Simulation summary

With DFT-r2SCAN, we obtain for the Ni-Au-Al compound Ni4AuAl5 (P4/mmm) a states at the Fermi level of 0.34 per eV per atom.